DFT results

| Formula | Space group | Case | Functional | Remark | Result |
|---|---|---|---|---|---|
| Co₂Ni₂Cu₃ | Imm2, #44 | - | MACE-MPA-0 (machine-learned potential) | - | lowest zone-center optical phonon frequency (negative if imaginary) 72.33 1/cm |
| SrNiPdAlSi | Pma2, #28 | at the lattice parameters of SrNiPdGaSi | DFT (r2SCAN) | - | density of states within about 0.4 eV of the Fermi energy 0.590 states/eV per atom |
| Ti₄IrNi₃ | R-3m, #166 | - | DFT (r2SCAN) | - | density of states within about 0.2 eV of the Fermi energy 1.159 states/eV per atom |
| CoZrO₃ | R-3, #148 | - | DFT (r2SCAN) | - | E_form -2.58 eV/atom |
| Al₂W₂O₇ | C2/m, #12 | P = 5 GPa | LDA+SOC | - | density of states within about 0.4 eV of the Fermi energy 0.242 states/eV per atom |
| C10H22 | P-1 | at 0.5 GPa | HSE06+D3 | doubtful | hole effective mass (harmonic mean over directions) 2.483 m₀ |
| Cu₂CoAl₃ | P4/mmm, #123 | - | PBEsol+DMFT | - | highest long-lived on-site d-electron moment in the paramagnetic (PM) phase 0.302 μB; largest equal-time local magnetic moment of any d shell 1.319 μB; effective mass enhancement 1.434 |
| BaTl₂MoWO₈ | R3m, #160 | - | mBJ | - | computed energy band gap 4.33 eV |
| Cd3Zn8 | C2/m | - | HISS | - | density of states within about 0.4 eV of the Fermi energy 0.249 states/eV per atom |
| HfSnPt₂S₈ | P2/m, #10 | - | GW (G0W0 from PBEsol) | - | computed minimum direct energy gap 1.939 eV |
| C₁₆H₁₀HgN₄O₂ | P-1, #2 | - | M06-SX | - | computed minimum direct energy gap 3.081 eV |
| Ag₇In | Fmmm, #69 | - | DFT (r2SCAN) | - | cell volume per atom 17.8 A^3/atom |
| Mn₃AuN | P-4m2, #115 | biaxial ε∥ = +3%, (110) plane | DFT (r2SCAN) | - | cell volume per atom 13.7 A^3/atom |
| IrCr₂SbO₈ | Cmmm, #65 | [001] axis strained uniaxially by -0.75% | DFT (r2SCAN) | doubtful | magnetization M 0.33 μB/atom |
| Y2AsP | P4/mmm | - | hybrid DFT (HSE06) | - | density of states within about 0.2 eV of the Fermi energy 0.048 states/eV per atom |
| GaAlAs2 | P3m1 | - | r2SCAN+D3(BJ)-ATM | - | cell volume per atom 22.6 A^3/atom |